monoclinic C2 O4 Si1 in C2/c by rVV10 → atomic volume 13.1 Å3/atom